We ran DFT (PBEsol) on HfMoNb2Ge2 (I4mm) (remark: without LO-TO splitting) and found that its highest-frequency Γ mode without LO–TO splitting is 308 1/cm.
We ran hybrid DFT (HSE06) on IrRh2Pt (I-4m2) (remark: without LO-TO splitting) and found that its highest-frequency Γ mode without LO–TO splitting is 229 1/cm.
When InAl3Se4 (P63mc) (at 4.5 GPa) is calculated with rVV10 (remark: without LO-TO splitting), the highest-frequency Γ mode without LO–TO splitting is 465 1/cm.
When TiSSe (Pmn21) is calculated with r²SCAN+rVV10 (remark: without LO-TO splitting), the highest-frequency Γ mode without LO–TO splitting is 371 1/cm.
When MnCo (Pmma) (+1% biaxial strain in the (001) plane) is calculated with hybrid DFT (HSE06) (remark: without LO-TO splitting), the highest-frequency Γ mode without LO–TO splitting is 308 1/cm.
When Ca2BiI (R-3m) is calculated with DFT (PBEsol) (remark: without LO-TO splitting), the highest-frequency Γ mode without LO–TO splitting is 196 1/cm.
We ran EAM (force field) on TaNiCu4 (F-43m) (remark: without LO-TO splitting) and found that its highest-frequency Γ mode without LO–TO splitting is 418 1/cm.
When LiIrBi2O6 (R3) (-3.6% biaxial strain in the (11-20) plane) is calculated with DFT (r2SCAN) (remark: without LO-TO splitting), the highest-frequency Γ mode without LO–TO splitting is 652 1/cm.
We ran HISS on CuSnSb2 (Cmmm) (remark: without LO-TO splitting) and found that its highest-frequency Γ mode without LO–TO splitting is 195 1/cm.
When Ge2S3Se (P-3m1) is calculated with r²SCAN+D3(BJ) (remark: without LO-TO splitting), the highest-frequency Γ mode without LO–TO splitting is 381 1/cm.
When Sc2S2Te (R3m) is calculated with r²SCAN+rVV10 (remark: without LO-TO splitting), the highest-frequency Γ mode without LO–TO splitting is 330 1/cm.
We ran DFT (r2SCAN) on Ag2CuSbTe4 (I-42m) (+2% uniaxial strain along [100], other dimensions held) (remark: without LO-TO splitting) and found that its highest-frequency Γ mode without LO–TO splitting is 164 1/cm.